Calculated properties

Calculations on O elimination from cyclo[CH(O)CHCHCHCHCH]* to give C6H6* and O* on the (111) facet of Mo with harmonic transition-state theory on rev-vdW-DF2 (remark: this method missed its lab check on barriers) yield a log10 of the forward rate constant in s⁻¹ at 200 °C of 10.4, a log10 of the forward rate constant in s⁻¹ at 300 °C of 10.9, a log10 of the forward rate constant in s⁻¹ at 400 °C of 11.2 and a base-10 logarithm of the per-site reverse rate constant in s⁻¹ at 300 °C and unit coverages of -0.5.
Calculations on CHC-precovered Rh(111) (4.0 CHC per nm²) with adsorbed HCO (supercell area of 1.01 nm²) with rev-vdW-DF2 (remark: the surface itself rearranges; the layer rearranges into a lower form than its reference) yield a shortest adsorbate-to-substrate C–Rh bond distance of 2.10 Å, a shortest adsorbate-to-substrate O–Rh bond distance of 2.10 Å, a carbon–hydrogen bond length in the adsorbate of 1.11 Å and a carbon–oxygen bond length in the adsorbate of 1.29 Å.
With PW6B95-D3(BJ)//ωB97X-D3(BJ), we obtain for the protolytic elimination of HF from NbF5 + HCl to form NbClF4 in the gas phase (remark: the same calculation in ωB97M-V missed its lab check on activation energies) a ΔH‡(298 K) relative to separated reactants on the singlet surface of 28.4 kJ/mol.
With r²SCAN on r²SCAN+rVV10 geometries, we obtain for a surface N atom (bonded to 3 H and Hf; donating an H bond to O; 0.9 Å above the adsorbate-free surface's top heavy atom) beside reacted acetylacetone (enol) (split into C5H7O2 (on Hf) and H (on N)) on aminated monoclinic HfO2(001), with 3.8 bridging NH2 and 3.8 bridging OH per nm² (coverage 0.95 per nm²) (remark: the surface is metastable, as it has a lower form; other products may be lower) a Bader charge on N in the ground state of -1.28 e and a Bader charge on N in the core-hole state, including the charge of the hole of -1.34 e.
With r²SCAN+rVV10//rev-vdW-DF2, we obtain for the surface reaction Co(CO)3(ad) → Co(CO)2(ad) + CO(ad) on Si-terminated CoSi2(111) after deposition of 16.1 Si atoms/nm² (supercell area of 1.12 nm²) (remark: the same calculation in rev-vdW-DF2 missed its lab check on clean surfaces' barriers) an activation barrier relative to the adsorbed reactant of 0.26 eV and an activation barrier for the back reaction starting from separately adsorbed products of 0.38 eV.
Calculations on a Ga atom (bonded to 5 O at 1.82 to 2.31 Å) in amorphous In-Ga-O with In:Ga = 1:1 (pristine, quenched model 2) with r2SCAN meta-GGA (remark: such values missed their lab check; a learned potential made the glass) yield a C_Q(⁷¹Ga) of -24.5 MHz and an EFG asymmetry parameter η of 0.41.
With rev-vdW-DF2//r²SCAN+rVV10, we obtain for the reaction Zr* + 4 F* + 4 SiCl4(g) → Zr vacancy + ZrCl4(g) + 4 SiFCl3(g) at a top Zr atom (originally bonded to 6 F) on β-ZrF4 (100) surface (1.54 nm² supercell) (remark: r2SCAN+rVV10 missed its lab check on which materials etch) an energy change of the overall reaction per etched atom of 1.53 eV.
Calculations on the aqueous cleavage of the Si-Si bond of SiH(OH)-SiH2 in the ring SiH(OH)(SiH2)3 (a cluster model of amorphous silicon) by OH⁻ (3 additional explicit water molecules, 1 M etchant, direct pathway without an adduct, not the lowest path found) with ωB97M-V/SMD//B3LYP-D4 (remark: this method missed its lab check) yield a Gibbs free energy of activation ΔG‡ at 25 °C for the greatest climb from the reactants or any previously reached minimum of 60.7 kJ/mol.
Calculations on In-site Sn in InAs (in the q = +1 charge state) with HSE06 hybrid DFT yield a Sn self-force constant (same in all directions) of 10.0 eV/Å².
With r²SCAN+rVV10, we obtain for orthorhombic Pca2_1 ZrO2 with Y and Si on 6.25% and 3.12% of the cation sites and compensating V_O on 1.56% of the O sites (at zero stress, single quasirandom Zr29Y2SiO63 supercell without domain walls, tensor axes: 1 long axis, 3 along P (P = 0 in fluorite)) (remark: not checked against measurements; functionals disagree widely) a piezoelectric coefficient d33 of -0.8 pm/V and a d33,f piezo coefficient of a clamped thin film (c-axis direction) of -1.82 pm/V.
Calculations on wurtzite-structure ZnS with 8.33% of its cation sites occupied by Mg (fully relaxed, single Zn44Mg4S48 SQS, single domain) with DFT (PBEsol) (remark: not checked against measurements) yield a piezoelectric tensor element e33 of 0.22 C/m², a piezoelectric tensor element e31 of -0.17 C/m², a piezoelectric tensor element e15 of -0.11 C/m² and an effective thin-film piezoelectric coefficient e31,f of -0.24 C/m².
Calculations on one H2 molecule in non-crystalline SiBCN with 8 atom % H (represented by Si28B24N54C8H10) (at one cell's bottleneck, in a ring of 3 Si, 4 B, 1 C and 6 N atoms, centred 1.54 Å from the nearest atom of the undisturbed glass, closest contact H to H 1.79 Å, at the transition state) with r²SCAN+rVV10 (remark: the glass is a bond-switching model; for the intact gas, which may also react with the glass) yield an ω_harm of the guest (highest mode, fixed host) of 4390 cm-1, a 2nd highest harmonic vibrational wavenumber of the guest in the rigid glass of 870 cm-1, an ω_harm of the guest (3rd highest mode, fixed host) of 610 cm-1, a 4th highest harmonic frequency from the guest-only partial Hessian of 480 cm-1 and a 5th highest harmonic frequency from the guest-only partial Hessian of 380 cm-1.
With DD-PBE0 on HSE06 geometries, we obtain for the vacancy–Li complex (V_O–Li_Zn) in InGaZnO4 [P2/m, No. 10] (Ga and Zn ordered in rows, charge 0, spin 1/2, on the O site with 3 In and 1 Zn at a mean 2.12 Å, about Cs symmetry, nucleus: In with 5 O at 2.13 to 2.21 Å, 3.38 Å from the atom with the most spin, mean of 2 alike) (remark: this charge is never the stable one; the isotropic part lacks core polarization) an isotropic hyperfine coupling constant a_iso for ¹¹⁵In of 963 MHz and a ¹¹⁵In anisotropic HF coupling A_aniso (A∥ = A_iso + 2A_aniso) of 28.3 MHz.
Calculations on one Ne atom in amorphous HfSiO4 (at one cell's bottleneck, in a ring of 3 Hf, 4 Si and 7 O atoms, centred 1.46 Å from the nearest atom of the undisturbed glass, closest contact Ne to O 2.32 Å) with transition-state theory on r²SCAN+rVV10 (remark: not checked against measurements; a learned potential made the glass; the top is approximate, as no saddle converged; uncertain by an order of magnitude or more; a real film may be far more permeable) yield a cell-specific log10 permeability (mol/(m s Pa), dilute gas, T = 25 °C) of -34.3, a cell-specific log10 permeability (mol/(m s Pa), dilute gas, T = 200 °C) of -26.8, a cell-specific log10 permeability (mol/(m s Pa), dilute gas, T = 400 °C) of -22.9 and a cell-specific log10 permeability (mol/(m s Pa), dilute gas, T = 900 °C) of -19.0.
With DFT (PBEsol), we obtain for the step running along the [001] direction on the (110) facet of RuAl [Pm-3m, No. 221] (unreconstructed monolayer-high step on vicinal (320) with 10.5 Å wide terraces, second most favorable edge termination in PBEsol at the midpoint of the chemical potential range, 8-fold Ru as its least coordinated atom, Al-deficient by 0.5 atoms per step repeat compared with bulk plus terraces) (remark: the same calculation in r2SCAN+rVV10 missed its lab check; the unreconstructed terrace may be unstable against steps) a step energy per repeat unit at the midpoint of the pure-element chemical potential limits of 1315 meV, an E_step per unit length (μ midway between the pure-element limits) of 441.7 meV/Å, a formation energy per step period at the chemical potential of elemental ruthenium of 1008 meV and a formation energy per step period at the chemical potential of elemental aluminum of 1622 meV.
Calculations on Si-site Fe in 4H-SiC (4H polytype, charge -2, spin 2, on the hexagonal site of Si, about Cs symmetry, nucleus: Fe with 4 C at 2.04 to 2.05 Å, part of the defect and with the most spin) with PBEsol on HSE06 geometries (remark: transition-metal guests' couplings missed their lab check; sensitive to the k-mesh; the orbital term is left out, and may be large) yield an isotropic ⁵⁷Fe hyperfine coupling constant A_iso of -7.84 MHz and an anisotropic ⁵⁷Fe hyperfine coupling constant b (A∥ = a + 2b) of 4.31 MHz.
With ωB97M-V/SMD//B3LYP-D4 with no outer waters, we obtain for [Ga(C2H3N)(H2O)5]³⁺(aq) (octahedral, singlet, ligand bound by 1 N; ligand, in any protonation state: acetonitrile) an IAO-derived charge on the gallium atom of 1.40 e, an intrinsic atomic orbital charge on the acetonitrile ligand of 0.32 e, an IAO charge per coordinated H2O (avg.) of 0.25 e and a max q_IAO(H) of 0.459 e.
With scalar-relativistic r²SCAN, we obtain for the Ar + Pt system (two neutral atoms in free space) (lowest-energy state found, separate α and β spatial orbitals) a number of spin-up minus spin-down electrons with the atoms 0.3 Å apart of 0.00, a number of spin-up minus spin-down electrons with the atoms 0.35 Å apart of 0.00, a number of spin-up minus spin-down electrons with the atoms 0.4 Å apart of 0.00, a number of spin-up minus spin-down electrons with the atoms 0.45 Å apart of 0.00, a number of spin-up minus spin-down electrons with the atoms 0.5 Å apart of 0.00 and a number of spin-up minus spin-down electrons with the atoms 0.6 Å apart of 0.00.
Calculations on the aqueous Si(GeH3)3-GeH3 + HF2⁻ reaction (Si–Ge cleavage, SiGe cluster model) (with 3 extra explicit water molecules and 1 M etchant, via an associative route) with PBE0-D3(BJ)/SMD//B3LYP-D4 (remark: this method missed its lab check; ωB97M-V's barriers for Ge and SiGe are far above those from measured etch rates) yield a Gibbs free energy of activation ΔG‡ at 25 °C for the greatest climb from the reactants or any previously reached minimum of 112.9 kJ/mol and a log10 of the Eyring rate constant per bond (s⁻¹) at 25 °C and 1 M etchant of -7.0.
Calculations on the reaction Si-O + NH3 → Si-NH2 + H-O of one molecule with one Si-O bond in amorphous SiO2 network averaging 1/6 OH group per Si atom (model stoichiometry Si36O75H6) (single 1.63 Å bond picked for low TS energy, attacked Si 4-fold coordinated by O, leaving O 2-fold coordinated by Si, bond angle at that O 138°) with rev-vdW-DF2 on r²SCAN+rVV10 geometries (remark: the same calculation in r2SCAN+rVV10 missed its lab check on reaction energies; the glass is a bond-switching model) yield an energy change on reaction, starting from the free gas and the gas-free glass (negative when favoured) of 0.11 eV.
Calculations on the etch step *Zn + *OH + HCl(g) → *Zn-Cl + H2O(g) (HCl turning OH into H2O; once the site has reacted with 1 HCl) on bare wurtzite ZnO(10-10) (1.34 nm² cell) with HSE06-D3(BJ)//r²SCAN+rVV10 (remark: not checked against measurements) yield a relative energy of the separated products (separated reactants = 0) of -0.42 eV.
Calculations on SiGe (F-43m) with Bi on 1.56% of the Si sites (3.7×10²⁰ cm⁻³) (ordered alloy, periodic array of neutral dopants, at the undoped r2SCAN lattice, no spin-orbit coupling) with r2SCAN meta-GGA (remark: not checked against measurements) yield an EF − EC (undoped host with the same number of electrons in jellium) of 0.150 eV.
With ωB97M-V//ωB97X-D3(BJ), we obtain for the gas-phase dissociation POF⁻ → PF + O⁻ (remark: not checked against measurements) a fragmentation energy at 0 K of 6.36 eV.
With DFT-LDA, we obtain for rutile TiO2 with 2 Ga for Ti and 2 Cl for O in 8 formula units (lowest arrangement found, stress-free, space group Cm, the ideal rutile cell's axes a ≤ b) (remark: not checked against measurements) a cell length a of 4.812 Å, a unit-cell edge length b of 4.812 Å, a c-axis length of 2.949 Å, a formula-unit volume of 33.80 Å³ and a maximum angular distortion of the unit cell from 90° of 8.1 °.